We ran GGA-PBEsol on S substituting for Si at the (113) twin boundary in C54 TiSi₂ (areal solute density 1.4 atoms/nm², lattice parameters ordered a < b < c) (remark: not checked against measurements) and found that its E_seg at the most stable site vs. the same site type in bulk TiSi₂ (negative if bound) is -0.35 eV.